DFT results

LDA gives Sn2SiSe3S (Cc) (remark: doubtful: it includes the strain energy of another functional's geometry) a configurational energy relative to the ordered Cm structure containing 56% unlike pairs of -17.53 meV atom⁻¹.

LDA predicts that RbNa5As2 (P3m1) has a formation energy from the elements of -0.40 eV/atom.